Simulation summary

1. Si(001)-2x1:H, reaction Si3H8(g) + H* → SiH3* + Si2H6(g) (exchange with a surface group; the molecule's Si atom gives one of its own H atoms to the leaving group, and takes the surface's) at a surface Si atom, 2.36 nm² simulation cell: r²SCAN+rVV10 (remark: not checked against measurements) E_ads before reaction (negative = bound) -0.43 eV, net reaction energy including product desorption, from separated reactants to separated products -0.23 eV, E_rxn with the gaseous product still adsorbed, relative to the separated reactants -0.50 eV, energy cost of desorbing the gaseous product from the surface 0.27 eV
2. bare (0001) face of ruthenium, reaction Ta(NtBu)(NMe2)3 → Ta(NtBu)(NMe2)2* + NMe2* (Ta(NtBu)(NMe2)3 = (tert-butylimido)tris(dimethylamido)tantalum), 1.01 nm² periodic slab model: r²SCAN+rVV10 (remark: not checked against measurements) reaction energy from the separated reactants to the adsorbed products -4.38 eV
3. InGaZnO4 (amorphous, low density, 4.75 g/cm³), O atom (neighbours Ga at 1.82 Å (which has 3 O), Ga at 1.84 Å (4 O), In at 2.27 Å (5 O); 3.22 Å from the defect) at an O vacancy (charge +1; the missing O was bonded to 1 In, 2 Ga and 1 Zn; nearest metals Ga at 1.9 Å, Ga at 2.1 Å, In at 2.3 Å, Zn at 2.5 Å and Ga at 2.9 Å): LAK on r²SCAN geometries (remark: not checked against measurements; a learned potential made the glass; this form is never the stable one in HSE06) ¹⁷O isotropic hyperfine coupling constant -64.4 MHz, ¹⁷O HFC tensor principal value of least magnitude -52.9 MHz, principal ¹⁷O HFCC (middle in magnitude) -53.5 MHz, ¹⁷O hyperfine tensor eigenvalue of greatest magnitude -86.7 MHz
4. amorphous In-Ga-Zn oxide (In:Ga:Zn = 4:2:3), In atom (bonded to 5 O at 2.08 to 2.17 Å), defect-free, quenched sample 2: HSE06 on r²SCAN geometries (remark: such values missed their lab check, which had only other elements; a learned potential made the glass) C_Q(¹¹⁵In) 289 MHz
5. gas-phase reaction Al(CH3)2F → Al(CH2)F + CH4: optB88-vdW//PBE0-D3(BJ) (remark: not checked against measurements) ΔrH(298 K) 275.2 kJ/mol
6. IrSi (iridium silicide) in No. 62, point defect O_i, energetically most favorable site, gaseous O2 as the O reservoir: RPBE on rescaled r²SCAN geometries (remark: not checked against measurements) solution energy without ZPE correction 0.51 eV, solution energy E_sol with r²SCAN ZPE 0.57 eV
7. dried amorphous SiO2, with strained, exposed Si and 1.4 free OH per nm², surface O atom (bonded to 2 Si, and to Zr of the adsorbate; 1.4 Å below the adsorbate-free surface's top heavy atom) beside reacted Zr(NEtMe)4 (split into C9H24N3Zr (on O and Si) and C3H8N (on Si)), coverage 0.69 per nm²: r²SCAN ΔSCF on r²SCAN+rVV10 geometries (remark: its lab check passed, but had no case like this; one small patch, and a learned potential made the glass; the surface is metastable, as it has a lower form; other products may be lower) BE(O 1s) relative to E_vac of the surface prior to adsorption (single-line experimental calibration) 537.79 eV, oxygen 1s core-electron binding energy shift (ΔCEBE) from the same level in the substrate -0.38 eV, initial-state component of the O 1s binding energy shift with respect to the substrate line 0.32 eV, final-state (screening) contribution to the O 1s binding energy shift from the substrate line -0.70 eV
8. Mo(110) (clean surface), ordered monolayer of the phosphonic acid C12H27O3P (R-PO(OH)2 → RPO3* + H2, R = dodecyl), 4.09 molecules/nm², 2 per cell: r²SCAN+rVV10 on rev-vdW-DF2 geometries (remark: not checked against measurements) energy change per molecule on reaction of the gas with the uncoated surface (negative if energy is released) -4.34 eV, work function of the unfunctionalized surface 4.77 eV
9. wurtzite Al0.83Sc0.17N containing 2.08 at.% indium relative to total cations, zero stress, one Al39Sc8InN48 special quasirandom structure (SQS): r²SCAN+rVV10 (remark: this method missed its lab check) high-frequency dielectric constant perpendicular to the c axis 4.64, optical dielectric constant along the c-axis 4.85
10. Si-O bond breaking by HF(aq) plus H3O⁺(aq) in SiO2 modeled as a Si(OH)3-OSi(OH)3 cluster, with 3 extra water molecules treated explicitly, 1 mol L⁻¹ preassembled etchant, via an associative pathway: PBE0-D3(BJ)/SMD//B3LYP-D4 (remark: this method missed its lab check; in ωB97M-V/SMD it lies below a neighboring minimum, so is no barrier from that side) relative Gibbs energy of TS4 (Si-O bond breaking, 25 °C, separated reactants set to zero) 38.1 kJ/mol
11. Al(111) with 3.6 Br per nm² on its terrace, etch step *AlBr + *Br → AlBr2(g) (the Al is an adatom, and takes Br from the terrace), 1.10 nm² cell: r²SCAN+rVV10 (remark: the saddle may be that of another motion) interatomic Al-Br distance in the activated complex (bond made by the reaction) 3.97 Å, aluminum-bromine distance in the transition-state geometry, for the bond that breaks 2.49 Å, lower bound on the imaginary frequency of the transition state 22 cm⁻¹
12. conversion of H2O2 and SiH2(SiH3)2 to H2O and SiH(OH)(SiH3)2 in an aqueous medium, pure water as a continuum only, non-dissociated solutes at 1 mol/L: ωB97M-V/C-PCM//B3LYP-D4 (remark: checked against only a few measurements) ΔG at 25 °C -396.2 kJ/mol
13. pristine (001) facet of C54-type TiSi2, C atom (bonded to 3 H and C; one of 2 alike) of intact adsorbed AlMe2(OiPr), adsorbate coverage of 0.64 per nm²: r²SCAN ΔSCF on r²SCAN+rVV10 geometries (remark: not checked against measurements; the thin slab distorts; the surface is metastable, as it has a lower form; a bond of the surface opens) core-level C 1s binding-energy shift (relative to C bonded to 3 H and C in gaseous AlMe2(OiPr), after adding the adsorbate-free surface's work function) -1.31 eV, initial-state part of the C 1s shift (relative to C bonded to 3 H and C in gaseous AlMe2(OiPr), after adding the adsorbate-free surface's work function) 0.47 eV, final-state (screening) part of the C 1s shift (relative to C bonded to 3 H and C in gaseous AlMe2(OiPr), after adding the adsorbate-free surface's work function) -1.78 eV
14. aqueous half-reaction [WO(OH)2(H2O)3]²⁺ + H⁺ + e⁻ ⇌ [WO(OH)(H2O)4]²⁺: PBE0-D3(BJ)/SMD//B3LYP-D4 with no outer waters (remark: the same calculation in ωB97M-V/SMD missed its lab check; the method's mean absolute error on like measurements is 0.38 V) standard electrode potential relative to the standard hydrogen electrode (SHE) 0.05 V
15. conversion of Si(NH2)3(NHSi(NH2)3) and H2O into Si(NH2)4 and Si(OH)(NH2)3 in water, pure water as a continuum only, non-dissociated solutes at 1 mol/L: ωB97M-V/C-PCM//B3LYP-D4 (remark: checked against only a few measurements) ΔG at 25 °C -48.2 kJ/mol
16. strontium-doped HfO2, monoclinic P21/c polymorph, 3.12% cation-site substitution, 1.56% of O sites vacant as compensation, zero stress, one Hf31SrO63 special quasirandom structure (SQS): DFT-LDA (remark: not checked against measurements) energy relative to the polar orthorhombic Pca2_1 phase -35.7 meV per formula unit
17. hydroxylated m-HfO2(-111) with terminal and bridging OH coverages of 2.3 and 2.3 nm⁻², Cl atom (bonded to Si, and to Hf of the surface; Cl-Si 2.14 Å, Cl-surface Hf 2.99 Å) of intact adsorbed Si(nPr)Cl3, adsorbate coverage of 0.76 per nm²: PBEsol ΔSCF on r²SCAN+rVV10 geometries (remark: not checked against measurements; at best metastable, as a reacted form is lower) core-level Cl 2p3/2 binding-energy shift (relative to Cl bonded to Si in gaseous Si(nPr)Cl3) -1.28 eV
18. Si-terminated bare CoSi2(111) surface (outermost trilayer Si-Co-Si), Cl atom (in Cl5Si2; bonded to Si; one of 5 alike) of reacted Si2Cl6 (split into Cl5Si2 (on Co) and Cl (on Co and Si)), adsorbate coverage of 0.91 per nm²: PBEsol ΔSCF on r²SCAN+rVV10 geometries (remark: its lab check passed, but had no case like this; other products may be lower; a charge-transfer final state, so the main line may lie higher) Cl 2p3/2 binding energy (referenced to the Fermi level, calibrated to one measured line) 199.12 eV
19. neutral Si–N hydrolysis of Si(NH2)2F-NHSiH3 (Si3N4 cluster model) in water, associative pathway in pure water, 4 extra explicit H2O: LC-ωPBE-D3(BJ)/SMD//B3LYP-D4 (remark: this method missed its lab check) G_rel of the 4th intermediate (adduct, 25 °C, separated reactants as reference) 26.1 kJ/mol, Gibbs free energy of the fifth intermediate (adduct) relative to the separated reactants at 25 °C 10.9 kJ/mol, free energy of the sixth transition state (Si-N bond breaking) relative to the isolated reactants at 25 °C 25.2 kJ/mol, relative Gibbs energy of the post-reaction complex (25 °C, separated reactants as zero) -66.3 kJ/mol
20. model native CuO_x surface (Cu2O(100), 5.6 bridge-bonded OH per nm²) relative to an amorphous SiO2 surface (4.1 OH per nm²), initial uptake of isopropoxodimethylaluminium with no inhibitor, under 10 Pa of precursor: transition-state theory on rev-vdW-DF2//r²SCAN+rVV10 (no better than guessing on published processes) (remark: this method missed its lab check on sticking probabilities; first steps on ideal surfaces, not a film's selectivity; one patch of a glass that a learned potential made; the reference surface relaxed to a lower form; the slab has a lower form; this approach missed its lab check on selectivity; uptake on SiO2 may be too high) decades of uptake selectivity, oxidised Cu over SiO2, at 150 °C 0.0, decades of uptake selectivity, oxidised Cu over SiO2, at 250 °C 0.0, decades of uptake selectivity, oxidised Cu over SiO2, at 350 °C 0.0
21. otherwise H-covered 4H-SiC(0001) with bilayer steps, reaction CH3* + H* → CH4(g) (recombinative desorption) at two neighbouring atoms of a step's edge (C-CH3 and C-H), 2.62 nm² cell: r²SCAN+rVV10 (remark: not checked against measurements; its electronic state is in doubt) reaction energy, final state = products on the surface before desorption 2.80 eV, energy cost of desorbing the gaseous product from the surface 0.13 eV
22. gaseous [(CuBr)2]⁻, doublet, rearranged, anion of: copper monobromide dimer: ωB97X-D3(BJ) ZPVE 0.054 eV
23. cleavage of hydrogen from surface-bound H2O, with OH and H both staying adsorbed, on Al3Ti(110) terminated by aluminum: harmonic transition-state theory on RPBE//rev-vdW-DF2 200 °C forward rate constant, log10(k/s⁻¹) 7.1, 300 °C forward rate constant, log10(k/s⁻¹) 8.0, 400 °C forward rate constant, log10(k/s⁻¹) 8.7, common logarithm of the rate constant of the back reaction in s⁻¹ per site, at 300 °C and unit coverages 2.2, log10 γ at 300 °C, γ = reaction probability per gas-surface collision -5.5
24. TiN (titanium nitride) in No. 225, point defect Co_i: r2SCAN meta-GGA partial charge on cobalt from Bader analysis 0.32 e, magnetic moment on the Co atom 0.0 Bohr magnetons, trace of the relaxation volume tensor 15.3 Å³, shortest Co-N interatomic distance 1.92 Å, shortest Co-Ti interatomic distance 2.14 Å
25. decomposition of adsorbed Ir(cyclo[C(CHCH3)CHCHCHCH])(1,5-cyclooctadiene) to adsorbed Ir(1,5-cyclooctadiene) and adsorbed cyclo[C(CHCH3)CHCHCHCH] on the (111) surface of iridium, cod: 1,5-cyclooctadiene: RPBE//rev-vdW-DF2 (remark: this method puts whole depositions too far uphill) surface reaction energy ΔE, each adsorbate in its own cell -0.87 eV
26. Cu(111) at zero adsorbate coverage, etch step CCl4(g) → CCl3 (on 3 Cu) + Cl (on 3 Cu), where the CCl3 is held only through its Cl, with no bond from its C to the surface (CCl4 breaking its C-Cl bond), in-plane supercell area: 0.88 nm2: r²SCAN+rVV10 qTS(Cu) of the reacting atom (Bader) 0.11 e, qTS(C) of the reacting atom (Bader) 0.45 e, qTS(Cl) of the reacting atom (Bader) -0.31 e
27. gas-phase reaction CHF3 → CHF2 + F: PBE0-D3(BJ) reaction enthalpy for bond cleavage at 298 K 514.6 kJ/mol, entropy of reaction at 298 K and 1 bar 155 J/(mol K)
28. a-In–Ga–Zn–O with cation ratio In:Ga:Zn = 3:1:2, In atom (bonded to 5 O; 3.93 Å from the defect) at interstitial H (charge -1; as H on metal; nearest metals Zn at 1.7 Å, In at 1.9 Å, Ga at 2.4 Å, Zn at 3.2 Å and In at 3.3 Å): LAK on r²SCAN geometries (remark: such values missed their lab check, which had only other elements; a learned potential made the glass; usually not the lowest form at this charge; the sign means little, as η is near 1) C_Q(¹¹⁵In) 126 MHz
29. Ga in place of one Ru atom 2.1 Å below the Al/Ru-terminated RuAl(110) surface: RPBE on rescaled rev-vdW-DF2 geometries (remark: the same calculation in rev-vdW-DF2 missed its lab check on pure metals) substitution energy of Ga for Ru (Ga referenced to gas-phase GaH3 minus 3/2 H2, Ru to solid Ru) -0.94 eV, E_seg (vs. equivalent site 4.2 Å deep, negative when this site is preferred) -0.38 eV
30. protonolysis reaction SiH3N(CH3)2(g) + HCl(g) → SiH2ClN(CH3)2(g) + H2(g): PBE0-D3(BJ)//ωB97X-D3(BJ) (remark: the same calculation in ωB97M-V missed its lab check on activation energies) enthalpy of activation at 298 K (singlet pathway, from separated reactants) 94.8 kJ/mol
31. AlN (aluminum nitride), point defect N_Al, charge -3, spin 1/2, about C1 symmetry, nucleus: Al with 4 N at 1.79 to 1.89 Å, 1.79 Å from the atom with the most spin: HSE06 hybrid DFT e²qQ/h of ²⁷Al 7.87 MHz, η 0.78, Voronoi spin population of the atom 0.026 electrons, s-orbital spin population in the atom's PAW sphere 0.006 electrons, p-orbital spin population in the atom's PAW sphere 0.012 electrons, d-projected spin magnetization within the atom's PAW sphere 0.008 electrons
32. ZrO2:C (Pca2₁, C on 6.25% of cation sites), zero external stress, one Zr30C2O64 SQS supercell, one domain, index 1 for the long axis and 3 for the polar axis, pointing along P relative to fluorite: HSE06 hybrid DFT (remark: not checked against measurements) elastic constant C44 75 GPa, elastic constant C55 65 GPa, elastic constant C66 98 GPa